the reaction CH3F* → CH3* + F* on Al-terminated RuAl(100) was studied in RPBE//rev-vdW-DF2 (remark: not checked against measurements), where its reaction energy for separately adsorbed reactants and products equals -2.79 eV.
The reaction MoF5* + H2 → MoHF4* + HF on non-crystalline Ta2O5 with 4.7 OH nm⁻², on which O-H* + MoF6 → O-MoF5* + HF has taken place (supercell area of 1.27 nm²) was studied in ωB97M-V//r2SCAN+rVV10 (remark: not checked against measurements; one patch of a glass that a learned potential made; the precursor's own reaction is doubtful; the slab has a lower form), where its reaction energy to the fully separated products, referenced to the separated reactants equals 0.72 eV.